First-principles data

regular near-interface C-C bond in SiO2/polar-face 4H-SiC (model 4), 1.1 Å into the 4H-SiC from interface 1, the Si face, (0001), of 4H-SiC against SiO2, total charge 0, reaction: C-C + H2S → C-SH + H-C by r²SCAN (remark: one path at one site in one model; an end point may not be fully relaxed; not checked against measurements) -> initial-state energy relative to the isolated neutral site and gas-phase H2S 1.38 eV